Calculated properties

[HISS] oxygen vacancy with incorporated nitrogen near the interface between amorphous Al2O3 and the amorphous InGaZnO4 beneath it, 5.1 Å into the amorphous Al2O3 from interface 2 (remark: one site in one model; includes a wider rearrangement of the stack; not checked against measurements): binding energy of N relative to a free N atom (positive if bound), charge state +1 before and after binding = 4.11 eV
[harmonic transition-state theory on optB88-vdW//rev-vdW-DF2] reaction SiI4* → SiI3* + I* on Si-terminated ZrSi2(021) (axes c < a < b) (remark: the same calculation in rev-vdW-DF2 missed its lab check on barriers; the barrier may be far too high, as the path may not begin at the reactant's lowest pose; it probably has a faster way to split; no saddle, as the path falls straight to the products): log10 of the forward rate coefficient in s⁻¹ at 200 °C = 7.1, log10 of the forward rate coefficient in s⁻¹ at 300 °C = 8.1, log10 of the forward rate coefficient in s⁻¹ at 400 °C = 8.8, log10 kb (s⁻¹ per site, unit coverages) at 300 °C = -2.1, log10 of the reaction probability per gas-surface collision at 300 °C = 0.0
[r2SCAN-D4//ωB97X-D3(BJ)] the gas-phase dissociative electron attachment e⁻ + TaCl(OMe) → Ta(OMe) + Cl⁻ (remark: not checked against measurements; a ground state's spin is unsure): 0 K thermochemical threshold energy = 2.14 eV
[GGA-PBEsol] zinc-blende GaP, aluminum at an interstitial site, in the lowest form on its migration path (remark: a rival form or path lies close; not checked against measurements): lowest principal value of the force dipole tensor at defect charge q = +1, Fermi level at the top of the valence band (positive when it dilates the crystal) = 8.6 eV, intermediate principal value of the elastic dipole tensor (positive = expansive) for charge state +1, Fermi level at the VBM = 10.4 eV, largest principal elastic dipole component, q = +1, Fermi level referenced to and set at the VBM (positive sign for lattice dilation) = 10.4 eV
[HISS] α-quartz SiO2 (space group P3221), Pb on Si's site, net spin 1 μB at charge -1 and 0 μB at charge -2 (remark: one vibration describes it poorly; such barriers missed their lab check, and real ones can be far lower): Marcus-theory energy barrier to hole capture, initial charge -2 = 1.69 eV
[r²SCAN] amorphous In-Ga-Zn-O (In:Ga:Zn = 2:2:1), O atom (bonded to 3 In and 1 Zn; 2.71 Å from the defect) at interstitial H (charge -1; as H on metal; nearest metals In at 1.9 Å, In at 2.0 Å, In at 2.2 Å, Zn at 2.9 Å and Ga at 3.2 Å) (remark: not checked against measurements; a learned potential made the glass; usually not the lowest form at this charge; without the cell's charged background, about 0.2 eV higher per unit of positive charge; with the core hole its sign may differ): O 1s BE shift (initial state only) vs. mean O BE of the defect-free film = 0.09 eV, initial-state O 1s core-level binding energy shift relative to the same atom in the defect-free structure = -0.37 eV
[rev-vdW-DF2 with HSE06 band edges] CaF2 (space group Fm-3m, no. 225), chlorine at an interstitial site, with the pure elements as reservoirs (remark: a lower state may be missing; not checked against measurements): E_form (EF at midgap) = 1.64 eV, equilibrium charge state for a mid-gap Fermi level = -1 e
[ωB97M-V//ωB97X-D3(BJ)] unimolecular decomposition of the isolated Fe(CO)3(N2) cation to Fe(CO)3 + N2⁺ (remark: not checked against measurements; far from the other functionals; a ground state's spin is unsure): D(0 K) = 10.00 eV
[r2SCAN+rVV10] Ru(0001) slab with a (2×2) O_hcp adlayer at ¼ ML and 4.0 added Cl adatoms per nm², reaction 1/2 Cl2(g) → Cl(surface), 1.01 nm² cell (remark: this method missed its lab check; a rebuilt layer, which a real surface needn't reach): average ΔE of reaction over the coverage range from zero to the present coverage = -2.37 eV
[ωB97M-V//r2SCAN+rVV10] amorphous HfO2 with 6.7 OH/nm², reaction [C4H9O3P]H* + MoO2Cl2 → [C4H9O3P]MoO2Cl* + HCl at a full inhibitor layer of butylphosphonic acid (bound by BuPO3H2 + OH* → PC4H10O3* + H2O; 3.3 per nm²), 1.19 nm² cell (remark: not checked against measurements; one patch of a glass that a learned potential made): ΔE, separated reactants → adsorbed products = -0.48 eV
[r²SCAN] ordered Hf0.5Zr0.5O2 (space group P-1, no. 2), carbon replacing oxygen, an ordered alloy, on the 2i site with 1 Hf + 2 Zr + 1 O neighbours at a mean 2.20 Å (remark: this charge state isn't settled): Q_Bader(C), q = 0 = -1.10 e
[r2SCAN + a Boltzmann size-effect model] PtCd (space group P4/mmm), (110) top surface, current in that plane and perpendicular to [001], single crystal with fully diffuse surfaces (remark: not checked against measurements; its bulk resistivity comes from a calculation that missed its lab check): 295 K resistivity of a square nanowire, 5 nm × 5 nm cross-section = 30.6 uOhm cm, 295 K resistivity of a square nanowire, 10 nm × 10 nm cross-section = 17.6 uOhm cm, 295 K resistivity of a square nanowire, 20 nm × 20 nm cross-section = 11.0 uOhm cm
[rev-vdW-DF2//r2SCAN+rVV10] amorphous Si3N4 surface with 4.3 NH2 nm⁻² and 4.3 NH nm⁻², reaction Mo(C6H6)2 → Mo(C6H6)* + C6H6 at a full inhibitor layer of acetic acid (bound by AcOH + NH2* → C2H3O2* + NH3; 4.3 per nm²), 1.16 nm² cell (remark: not checked against measurements; from a constrained structure, not a true saddle; its edge-sharing tetrahedra may be unusually reactive; one patch of a glass that a learned potential made; the slab has a lower form; the true top may be higher): Ea from the adsorbed state = 1.35 eV
[PBEsol on r2SCAN geometries] Co atom inserted into amorphous SiOCN containing 11% H, charge +1, Fermi level at mid-gap, mean over cells' lowest sites (remark: not checked against measurements; the glass is a bond-switching model; this method may prefer other sites): formation energy in the Co-rich limit (bulk Co reference) = 3.21 eV, solution energy (atomic Co reference) = -2.61 eV
[HSE] Si2N2O (space group Cmc21, no. 36), nitrogen vacancy, in its lowest form at each charge (remark: the same atoms are lower as another defect; the supercell may bias an open shell's anisotropy; not checked against measurements): strain derivative of the formation energy in charge state 0 under tensile biaxial strain in the (001) plane = -47 meV/%, ∂E_form/∂ε for [100] uniaxial loading with free lateral relaxation, tensile strain positive, charge 0 = 6 meV/%
[rev-vdW-DF2] Mg_Ir in IrSi(011) (Si-terminated, site depth 3.5 Å), axes b < a < c (remark: this method missed its lab check on pure metals): formation energy of substitutional Mg on the Ir site (referenced to the elemental solids) = 0.50 eV